Calculated properties

Formula & Space group & Case & Functional & Remark & Defect formation enthalpy ΔH$_f$ [eV] \\
\hline
tetragonal ZnIn$_2$Se$_4$ & P$\bar{4}$2m, #111 & neutral missing zinc atom, vs. pure elements, 28 atoms/cell & SevenNet-0 (machine-learned potential) & - & 2.65 \\
ZrNb2MoN4 & P3m1 & neutral Zr vacancy, 32-atom cell, from the pure elements & MS1 & doubtful: it includes the strain energy of another functional's geometry & 0.64 \\
monoclinic ordered YSc$_{1.5}$In$_{0.5}$N$_3$ & P2/m, #10 & neutral missing nitrogen atom (next to 2 Sc and 4 Y), vs. pure elements, 24 atoms/cell & BLYP & doubtful: it includes the strain energy of another functional's geometry & 4.28 \\
orthorhombic Cs$_2$SeS$_2$ & Cmc2$_1$, #36 & neutral missing selenium atom, vs. pure elements, 40 atoms/cell & mBEEF & doubtful: it includes the strain energy of another functional's geometry & 0.78 \\
orthorhombic ordered Sn$_{0.0625}$Si$_{0.4375}$Ge$_{0.5}$ & Pmm2, #25 & neutral silicon-on-germanium antisite (site 3 of 6), vs. pure elements, 32 atoms/cell & HSE06 & doubtful: it includes the strain energy of another functional's geometry & 0.02 \\
tetragonal FeAl$_5$ & I4/mcm, #140 & neutral aluminum-on-iron antisite, 24-atom supercell, Al-rich conditions & r2SCAN+rVV10 & - & 0.70 \\
NbW$_2$S$_5$Te & - & neutral missing tungsten atom (next to 4 S and 2 Te) in a sheet, vs. pure elements, 27 atoms/cell & PET-MAD-S 1.6 (machine-learned potential) & - & 4.21 \\
triclinic Ge$_2$Bi$_3$SbTe$_8$ & P1, #1 & neutral tellurium-on-bismuth antisite (site 1 of 3), vs. pure elements, 28 atoms/cell & LDA & - & 1.05 \\
orthorhombic ordered VTa$_{0.5}$Nb$_{0.5}$O$_4$ & Immm, #71 & neutral missing vanadium atom, vs. pure elements, 36 atoms/cell & r2SCAN+D3(BJ) & doubtful: the run may have ended in a false, metastable or unconverged electronic or spin state & 4.45 \\
In3PAsSb & P-4m2 & neutral P-on-As antisite, 24-atom cell, from the pure elements & MS-B86bl & doubtful: it includes the strain energy of another functional's geometry & 0.08 \\
rhombohedral GaAl$_6$P$_4$As$_3$ & R3m, #160 & neutral missing arsenic atom (site 1 of 3), vs. pure elements, 42 atoms/cell & r2SCAN & - & 4.42 \\
tetragonal TiCrN & P4/nmm, #129 & neutral titanium-on-chromium antisite, vs. pure elements, 24 atoms/cell & PET-OMat-S (machine-learned potential) & - & -0.13 \\
hexagonal Ti$_7$Nb$_3$Ga$_3$Sb$_3$ & P$\bar{6}$2m, #189 & neutral gallium-on-antimony antisite, vs. pure elements, 32 atoms/cell & r2SCAN+SOC & doubtful: it includes the strain energy of another functional's geometry & 0.09 \\
orthorhombic CuAsSe$_2$ & Pnma, #62 & neutral copper-on-arsenic antisite, vs. pure elements, 32 atoms/cell & PET-MAD-S 1.6+D3(BJ) (machine-learned potential) & - & 0.15 \\
OsGa2 & Fddd & neutral Os vacancy, 36-atom cell, Ga-rich & PET-OMAD-S (machine-learned potential) & - & 0.71 \\
monoclinic Ru$_5$Pt$_7$ & Cm, #8 & neutral missing ruthenium atom (site 1 of 5), 36-atom supercell, Pt-rich conditions & HSE06 & doubtful: it includes the strain energy of another functional's geometry & 1.14 \\